{"compound": "OsSb2", "space_group": "No. 58", "system": "temperature: 300", "method": "Boltzmann equation in PET-OMAD, on a structure that the potential relaxed and DFT didn't", "mean lattice thermal conductivity κL at room temperature (BTE, machine learning potential) [W m-1 K-1]": 18.44, "lattice thermal conductivity along the most conductive direction at room temperature from the Boltzmann transport equation with a machine-learned potential [W m-1 K-1]": 21.10, "phonon thermal conductivity κph in the direction where it is lowest, from the Boltzmann equation with an ML potential at room temperature [W m-1 K-1]": 15.96, "κL,max/κL,min at room temperature (MLIP, BTE)": 1.32, "isotopically pure mean κL at room temperature (MLIP, BTE) [W m-1 K-1]": 18.78, "average fractional linewidth Γ/ω at room temperature from the phonon BTE with an ML potential [%]": 0.3}